Q: What does LDA give for orthorhombic Co2Ga3Sn (Fmm2, #42) (remark: doubtful: it includes the strain energy of another functional's geometry)?
A: The enthalpy of formation is -0.20 eV atom⁻¹.

Q: What does PET-OMAD-S (machine-learned potential) give for cubic Mg4Hf4Cu3AgIn4 (P-43m, #215)?
A: The enthalpy of formation is -0.05 eV atom⁻¹.

Q: What does r2SCAN+D3(BJ) give for monoclinic Hf3Ti2Se10 (C2/m, #12)?
A: The enthalpy of formation is -1.44 eV atom⁻¹.

Q: What does PET-MAD-S 1.6 (machine-learned potential) give for a two-dimensional crystal of monoclinic NbWSnS6 (Cm, #8) (1 ML) (remark: doubtful: it includes the strain energy of another functional's geometry)?
A: The enthalpy of formation is -0.70 eV atom⁻¹.